Calculated properties

We ran r2SCAN meta-GGA on the neutral Co vacancy (next to 4 Co, 2 Fe and 6 Ni) in Fe4Co3Ni3 (space group Pm) (40-atom simulation cell) (remark: doubtful: the cells may differ in a second way, such as a distortion that only some of them made, so their differences needn't come from the stated change) and found that its average outward displacement of the defect's nearest neighbors is -0.043 Å and its maximum change in position of a host atom is 0.477 Å.
We ran vdW-DF2 on Mg3Zn4CdS2Se2Te4 (space group P1) (remark: doubtful: it includes the strain energy of another functional's geometry) and found that its formation enthalpy is -0.85 eV/atom.
We ran HSE06 hybrid DFT on Ca2ScTaO6 (space group Fm-3m) and found that its mass per unit volume is 5.193 g cm⁻³, its ⟨d_NN⟩ is 2.143 Å, its unit-cell parameter a is 8.012 Å and its average bond length from Ca to its 12 closest atoms is 2.833 Å.
When Sc2AgGa (space group P4/mmm) is calculated with DFT (PBEsol), the Debye temperature Θ_D from the average sound velocity is 322.1 K.
We ran vdW-DF-cx on neutral O in an interstitial position in Hf2Fe7 (space group C2/m) (36-atom simulation cell) and found that its N(E) within ~0.4 eV of E_F is 0.945 states/eV per atom, its DOS spin polarization near E_F is -23.16 %, its net magnetic moment of the simulation cell (spin only) is 55.81 μB and its maximum local spin moment is 2.300 μB.
When the (0001) surface of Rh7Ni2 (space group P-31m) (12.8 Å film) is calculated with r2SCAN meta-GGA, the γ_surf is 1.90 J/m².
We ran PET-OMat-S (machine-learned potential) on a neutral Ga vacancy (site 1 of 2) in Ga3AlN4 (space group Pmm2) (32-atom cell, from the pure elements) and found that its formation enthalpy is 7.25 eV.
When BaCa2Zn2Ga2 (space group R-3m) is calculated with DFT (PBEsol), the c33 is 34.41 GPa, the c44 is 22.66 GPa, the VRH Poisson's ratio is 0.237, the longitudinal sound velocity v_l (polycrystalline) is 3.771 km s⁻¹, the shear sound speed (polycrystalline) is 2.214 km s⁻¹ and the Debye temperature Θ_D from the average sound velocity is 246.8 K.
We ran HSE06 hybrid DFT on Na incorporated on the Ti sublattice (7-fold site) in Ti5Se4 (space group I4/m) (x_Na = 10%) and found that its N(E) within ~0.4 eV of E_F is 0.473 states/eV per atom.
When the (110) surface of PtAg (space group P4/nmm) (5.9 Å film) is calculated with r2SCAN meta-GGA, the work function is 4.80 eV.
When Pb incorporated on the In sublattice in Ag3In (space group C2/m) (1 in every 8 substituted) is calculated with HSE06 hybrid DFT, the N(E) within ~0.4 eV of E_F is 0.271 states/eV per atom.
When La3FeAl3Si2 (space group P-62m) is calculated with HSE06 hybrid DFT, the N(E) within ~0.2 eV of E_F is 0.381 states/eV per atom.
When the (100) surface of TaNb2Mo5 (space group I4/mmm) (4.5 Å film) is calculated with DFT (PBEsol), the calculated E_gap is 0.00 eV.
We ran HSE06 hybrid DFT on Nb2MnSi2 (space group P4/mbm) (remark: not the ground state) and found that its N(E) within ~0.2 eV of E_F is 0.311 states/eV per atom, its DOS spin polarization near E_F is 57.25 % and its maximum local spin moment is 3.924 μB.
We ran HISS on Hf4CuGaC2 (space group P-6m2) and found that its N(E) within ~0.4 eV of E_F is 0.379 states/eV per atom.
We ran DFT (PBEsol) on Al7InB2N4As6 (space group Pm) and found that its N(E) within ~0.4 eV of E_F is 0.194 states/eV per atom.